Calculated properties

r2SCAN meta-GGA run on Cu1 Hf2 Zn3 (space group Fmmm) finished: interband imaginary permittivity ε″ at 0.5 eV = 15, interband imaginary permittivity ε″ at 0.75 eV = 9.3, interband imaginary permittivity ε″ at 1 eV = 16, interband imaginary permittivity ε″ at 1.25 eV = 20, interband imaginary permittivity ε″ at 1.5 eV = 21, interband imaginary permittivity ε″ at 2 eV = 15
r2SCAN+rVV10 run on C₂₀H₃₆Cl₂CuN₁₂O₈ (space group P1̄) finished: shortest N–H bond length = 1.02 Å, shortest C–H bond length = 1.08 Å, shortest C–N bond length = 1.33 Å, shortest N–N bond length = 1.36 Å, shortest O–Cl bond length = 1.45 Å, shortest Cu–N bond length = 2.01 Å
r2SCAN meta-GGA run on Na3 O3 Se1 V1 (space group R3c) finished: conduction-band effective mass parallel to the ab plane = 11 m_e, c-axis electron effective mass = 5.6 m_e
r2SCAN meta-GGA run on Au1 Cu1 Pt1 (space group I4mm) finished: real permittivity ε′ at 633 nm = -11, absorptive part ε2 of the complex permittivity for 633 nm light = 19